DFT results

At the r2SCAN+U level, FeLiF4 in Cmmm shows a density of 3.55 g/cm³ and an energy above competing phases of 19 meV/atom.

According to r2SCAN+rVV10, BiCoU2Sb3 in P-4m2 has a density of 10.43 g/cm³, an energy above competing phases of 6 meV/atom, a cohesive energy of 4.43 eV/atom and a states at Fermi level of 0.71 per eV per atom.

According to DFT (PBE), CoVLiGe in F-43m has a density of 6.58 g/cm³, an energy above competing phases of 91 meV/atom, a cohesive energy of 4.16 eV/atom and a states at Fermi level of 1.04 per eV per atom.

According to PBE+D3, CuBr in R3m has a density of 6.11 g/cm³. Measurements on CuBr (γ, F-43m) find a density of 5.132 g/cm³ (289 K, pycnometry).

According to DFT (r2SCAN), scheelite-type LuVO4 in I41/a has a density of 7.09 g/cm³, an energy above competing phases of 21 meV/atom and a cohesive energy of 6.62 eV/atom. In the lab, LuVO4 (zircon-type, I41/amd) shows a density of 6.266 g/cm³ (single crystal, 296 K, X-ray density, single-crystal X-ray diffraction).

According to DFT (PBE), CsBi2F7 in P63/mmc has a density of 5.90 g/cm³, an energy above competing phases of 38 meV/atom and a cohesive energy of 3.88 eV/atom.

According to DFT (r2SCAN), ZrNi2S4 in I41/a has a density of 4.86 g/cm³ and a cohesive energy of 4.83 eV/atom.

According to r2SCAN+rVV10, CmBO3 in Pna21 has a density of 8.95 g/cm³ and a cohesive energy of 6.98 eV/atom.

At the DFT (r2SCAN) level, NiThP2 in P4/nmm shows a density of 8.26 g/cm³, a cohesive energy of 5.44 eV/atom and a states at Fermi level of 0.787 per eV per atom.

According to r2SCAN+rVV10, TcAg2Br6 in R-3 has a density of 5.49 g/cm³, an energy above competing phases of -14 meV/atom and a cohesive energy of 2.95 eV/atom.

At the r2SCAN+rVV10 level, Li2MnO2 in P-3m1 shows a density of 3.72 g/cm³ and a cohesive energy of 4.44 eV/atom.

At the DFT (r2SCAN) level, BaSb3 in C2/m shows a density of 5.83 g/cm³, an energy above competing phases of -22 meV/atom and a states at Fermi level of 0.11 per eV per atom.

According to DFT (r2SCAN), Lu2ZnTiO6 in R3 has a density of 7.73 g/cm³ and a cohesive energy of 6.33 eV/atom.

According to DFT (r2SCAN), Os3Mo in P63/mmc has a density of 19.26 g/cm³, an energy above competing phases of -19 meV/atom, a cohesive energy of 7.55 eV/atom and a states at Fermi level of 0.77 per eV per atom.

At the DFT (PBE) level, MgKSb in P4/nmm shows a density of 3.15 g/cm³ and a cohesive energy of 2.29 eV/atom.

According to rev-vdW-DF2, As2TeSe2 in C2/m has a density of 5.63 g/cm³ and an energy above competing phases of 1 meV/atom.